[r²SCANh] trigonal scandium tungsten molybdenum oxide (Sc₁₈WMo₂O₃₆) (space group P3̄): enthalpy of formation = -3.54 eV/atom
[r2SCAN] orthorhombic radium niobium oxide (RaNb₂O₆) (space group Pbam): enthalpy of formation = -3.08 eV/atom
[r2SCAN] YCu4P2 (space group P42/mnm): enthalpy of formation = -0.60 eV/atom
[r2SCAN] orthorhombic europium aluminum fluoride (EuAlF₅) (space group Immm): enthalpy of formation = -3.92 eV/atom